Calculations on Zr on Y's site in amorphous Y2O3 (mean over sites) with HSE (remark: this method missed its lab check; a learned potential made the glass) yield a vertical charge transition level above the VBM, charge 0 to +1 of 3.59 eV and a vertical defect level below Ec, charge state 0 to +1 of 1.62 eV.

With HSE, we obtain for a Tl dopant on an In site (Tl_{In}) in melt-quenched amorphous O-In-Ga-Zn (14.3 at.% In, 14.3 at.% Ga and 14.3 at.% Zn, balance O) (mean over sites) (remark: this method missed its lab check; a learned potential made the glass) a vertical charge transition level above the VBM, charge -1 to 0 of 1.75 eV, a vertical defect level below Ec, charge state -1 to 0 of 0.94 eV, a vertical charge transition level above the VBM, charge -2 to -1 of 1.42 eV and a vertical defect level below Ec, charge state -2 to -1 of 1.27 eV.

With HSE, we obtain for a La dopant on an Al site (La_{Al}) in melt-quenched amorphous O-Al (40 at.% Al, balance O) (mean over sites) (remark: this method missed its lab check; a learned potential made the glass; only 3 of 6 sites gave a value) a vertical charge transition level above the VBM, charge +1 to 0 of 2.59 eV, a vertical defect level below Ec, charge state +1 to 0 of 2.91 eV, a vertical charge transition level above the VBM, charge -1 to 0 of 3.98 eV and a vertical defect level below Ec, charge state -1 to 0 of 1.53 eV.

Calculations on a Si dopant on an Al site (Si_{Al}) in melt-quenched amorphous Al-O-N (42.9 at.% O and 14.3 at.% N, balance Al) (mean over sites) with HSE (remark: this method missed its lab check in oxides; a learned potential made the glass) yield a vertical charge transition level above the VBM, charge 0 to +1 of 2.04 eV, a vertical defect level below Ec, charge state 0 to +1 of 2.46 eV, a vertical charge transition level above the VBM, charge -1 to 0 of 1.19 eV and a vertical defect level below Ec, charge state -1 to 0 of 3.38 eV.

With HSE, we obtain for a Re dopant on a Ta site (Re_{Ta}) in melt-quenched amorphous O-Ta (28.6 at.% Ta, balance O) (mean over sites) (remark: this method missed its lab check; a learned potential made the glass; only 1 of 6 sites gave a value) a vertical charge transition level above the VBM, charge -1 to -2 of 5.07 eV and a vertical defect level below Ec, charge state -1 to -2 of -0.22 eV.

With HSE, we obtain for a S dopant on a Hf site (S_{Hf}) in melt-quenched amorphous O-Hf (33.3 at.% Hf, balance O) (mean over sites) (remark: this method missed its lab check; a learned potential made the glass; often inside a band) a vertical charge transition level above the VBM, charge +1 to +2 of -0.08 eV and a vertical defect level below Ec, charge state +1 to +2 of 5.70 eV.

With HSE, we obtain for interstitial F (Fᵢ) in melt-quenched amorphous O-Si-N (36.4 at.% Si and 18.2 at.% N, balance O) (mean over sites) (remark: this method missed its lab check in oxides; a learned potential made the glass; HSE06 spreads holes too much in silica; only 3 of 6 sites gave a value) a vertical charge transition level above the VBM, charge 0 to -1 of 3.00 eV and a vertical defect level below Ec, charge state 0 to -1 of 2.45 eV.

With HSE, we obtain for interstitial Ca (Caᵢ) in melt-quenched amorphous Si-N-O (40 at.% N and 20 at.% O, balance Si) (mean over sites) (remark: this method missed its lab check in oxides; a learned potential made the glass; only 3 of 6 sites gave a value) a vertical charge transition level above the VBM, charge +1 to +2 of 1.38 eV, a vertical defect level below Ec, charge state +1 to +2 of 3.31 eV, a vertical charge transition level above the VBM, charge 0 to +1 of 1.33 eV and a vertical defect level below Ec, charge state 0 to +1 of 3.37 eV.

Calculations on a Ga dopant on an Al site (Ga_{Al}) in melt-quenched amorphous O-Al-Si (25 at.% Al and 12.5 at.% Si, balance O) (mean over sites) with HSE (remark: this method missed its lab check; a learned potential made the glass; HSE06 spreads holes too much in silica) yield a vertical charge transition level above the VBM, charge -1 to 0 of 2.80 eV, a vertical defect level below Ec, charge state -1 to 0 of 2.94 eV, a vertical charge transition level above the VBM, charge -2 to -1 of 2.27 eV and a vertical defect level below Ec, charge state -2 to -1 of 3.47 eV.

With HSE, we obtain for a Cl dopant on an O site (Cl_{O}) in melt-quenched amorphous O-Hf-Si-N (18.2 at.% Hf, 18.2 at.% Si and 18.2 at.% N, balance O) (mean over sites) (remark: this method missed its lab check in oxides; a learned potential made the glass; only 3 of 6 sites gave a value) a vertical charge transition level above the VBM, charge 0 to +1 of 1.48 eV, a vertical defect level below Ec, charge state 0 to +1 of 2.92 eV, a vertical charge transition level above the VBM, charge 0 to -1 of 4.43 eV and a vertical defect level below Ec, charge state 0 to -1 of -0.03 eV.

With HSE, we obtain for an Os dopant on a Si site (Os_{Si}) in melt-quenched amorphous O-Si (33.3 at.% Si, balance O) (mean over sites) (remark: this method missed its lab check; a learned potential made the glass; HSE06 spreads holes too much in silica) a vertical charge transition level above the VBM, charge +2 to +1 of 1.93 eV, a vertical defect level below Ec, charge state +2 to +1 of 5.56 eV, a vertical charge transition level above the VBM, charge +1 to 0 of 3.90 eV, a vertical defect level below Ec, charge state +1 to 0 of 3.59 eV, a vertical charge transition level above the VBM, charge 0 to +1 of 1.45 eV and a vertical defect level below Ec, charge state 0 to +1 of 6.04 eV.

Calculations on a C dopant on an O site (C_{O}) in melt-quenched amorphous O-La-Al (20 at.% La and 20 at.% Al, balance O) (mean over sites) with HSE (remark: this method missed its lab check; a learned potential made the glass) yield a vertical charge transition level above the VBM, charge +2 to +1 of 4.16 eV, a vertical defect level below Ec, charge state +2 to +1 of 1.10 eV, a vertical charge transition level above the VBM, charge +1 to +2 of 1.57 eV, a vertical defect level below Ec, charge state +1 to +2 of 3.70 eV, a vertical charge transition level above the VBM, charge +1 to 0 of 4.75 eV and a vertical defect level below Ec, charge state +1 to 0 of 0.52 eV.

With HSE, we obtain for interstitial Co (Coᵢ) in melt-quenched amorphous O-Al-Hf (25 at.% Al and 12.5 at.% Hf, balance O) (mean over sites) (remark: this method missed its lab check; a learned potential made the glass; only 2 of 6 sites gave a value) a vertical charge transition level above the VBM, charge +1 to 0 of 5.23 eV and a vertical defect level below Ec, charge state +1 to 0 of 0.39 eV.

Calculations on Ir on Ge's site in amorphous GeO2 (mean over sites) with HSE (remark: this method missed its lab check; a learned potential made the glass) yield a vertical charge transition level above the VBM, charge -1 to 0 of 2.42 eV, a vertical defect level below Ec, charge state -1 to 0 of 2.81 eV, a vertical charge transition level above the VBM, charge -2 to -1 of 3.09 eV and a vertical defect level below Ec, charge state -2 to -1 of 2.14 eV.

With HSE, we obtain for a La monovacancy (V_{La}) in melt-quenched amorphous O-La-Si (18.2 at.% La and 18.2 at.% Si, balance O) (mean over sites) (remark: this method missed its lab check; a learned potential made the glass) a vertical charge transition level above the VBM, charge -2 to -3 of 3.93 eV and a vertical defect level below Ec, charge state -2 to -3 of 1.91 eV.

With HSE, we obtain for a Zr dopant on a Ti site (Zr_{Ti}) in melt-quenched amorphous O-Sr-Ti (20 at.% Sr and 20 at.% Ti, balance O) (mean over sites) (remark: this method missed its lab check; a learned potential made the glass; only 1 of 6 sites gave a value) a vertical charge transition level above the VBM, charge 0 to +1 of -0.38 eV and a vertical defect level below Ec, charge state 0 to +1 of 5.01 eV.